DFT results

Crystal & Symmetry & Functional & Volume [Å^3/atom] \\
\hline
TaMo3 & Fm-3m & MACE-MPA-0 (machine-learned potential) & 16 \\
SrAg5Ga & I-4m2 & AM05 & 19 \\
HfAuZn2 & F-43m & GGA-PBEsol & 16 \\
ZrZn2Ge & P4/mmm & HSE & 17 \\